Simulation summary

The reaction O-AlEt2* + H2 → O-AlHEt* + C2H6 (co-reactant's ligand exchange; following O-H* + AlEt3 → O-AlEt2* + C2H6; the grafted Al is bonded to one O and one OH of the surface) on α-cristobalite SiO2(101) with a single-silanol density of 4.9 nm⁻² (lateral cell size 1.63 nm²) was studied in r2SCAN+rVV10, where its top of the slab's occupied states referenced to vacuum after the step once any gaseous product has left equals -6.44 eV, its slab ε_LUMO referenced to the vacuum level (after the step, any evolved gas removed) equals -1.70 eV and its difference in surface-normal dipole per cell, reacted surface without any gaseous product minus the step's starting surface (positive towards the vacuum) equals -0.08 e Å.